DFT results

Crystal  Space group  System  Theory  Surface energy [J/m2]
S$_2$Th  Fm$\bar{3}$m  (3 1 1) slab, 11.9 Å film  r2SCAN meta-GGA  1.0
Au$_5$CuSn$_4$  I4  (1 1 0) slab, 5.9 Å film  r2SCAN meta-GGA  0.5